{"compound": "tantalum(III) nitride", "space_group": "P-6m2", "method": "GGA-PBEsol", "compression modulus [GPa]": 364, "measured": "TaN (phase not stated): bulk modulus = 288 GPa"}
{"compound": "ZrB3", "space_group": "P63/mmc", "method": "r²SCAN", "compression modulus [GPa]": 195}
{"compound": "MoTiCrO6", "space_group": "P21/c", "method": "r2SCAN+U", "compression modulus [GPa]": 214}
{"compound": "Zn2Ni2H", "space_group": "Cmce", "method": "r²SCAN", "compression modulus [GPa]": 152}
{"compound": "MgSi2B12", "space_group": "Cmc21", "method": "r²SCAN", "compression modulus [GPa]": 172}
{"compound": "Se4Br2", "space_group": "C2", "method": "r2SCAN+rVV10", "compression modulus [GPa]": 13}
{"compound": "cadmium tin diarsenide", "space_group": "R-3m", "method": "r2SCAN+rVV10", "compression modulus [GPa]": 75}
{"compound": "RuTi2O6", "space_group": "P-421m", "method": "r2SCAN+U", "compression modulus [GPa]": 245}
{"compound": "Na2SnOsO6", "space_group": "C2/m", "method": "r²SCAN", "compression modulus [GPa]": 89}
{"compound": "InCdMgAgTe4", "space_group": "I-4", "method": "r2SCAN+rVV10", "compression modulus [GPa]": 42}
{"compound": "Fe4CoPd6Pt7", "space_group": "Pmm2", "method": "r²SCAN", "compression modulus [GPa]": 216}
{"compound": "ReTaB", "space_group": "Cmcm", "method": "r²SCAN", "compression modulus [GPa]": 331}
{"compound": "CrCu2O5", "space_group": "C2/c", "method": "r2SCAN+U", "compression modulus [GPa]": 100}
{"compound": "AgSbTe", "space_group": "P3m1", "method": "r2SCAN+rVV10", "compression modulus [GPa]": 46}
{"compound": "C16 FeZr2", "method": "r²SCAN", "compression modulus [GPa]": 102}
{"compound": "MnZn2As2", "space_group": "P42/nmc", "method": "r²SCAN", "compression modulus [GPa]": 62}
{"compound": "Cr4ScTmSi4", "space_group": "P4/mmm", "method": "r²SCAN", "compression modulus [GPa]": 105}
{"compound": "KGe2N3", "space_group": "Cmc21", "method": "r²SCAN", "compression modulus [GPa]": 157}
{"compound": "calcium diiodide", "space_group": "Pbcn", "method": "r²SCAN", "compression modulus [GPa]": 21}
{"compound": "LiBe4P3", "space_group": "Cmcm", "method": "r²SCAN", "compression modulus [GPa]": 82}
{"compound": "PtPdMn", "space_group": "P4/mmm", "method": "r²SCAN", "compression modulus [GPa]": 179}
{"compound": "In4BeZn2Te9", "space_group": "C2", "method": "r2SCAN+rVV10", "compression modulus [GPa]": 34}
{"compound": "V6Ti5Sc3NaN15", "space_group": "C2", "method": "r²SCAN", "compression modulus [GPa]": 241}
{"compound": "IrRu3", "space_group": "P63/mmc", "method": "r²SCAN", "compression modulus [GPa]": 353}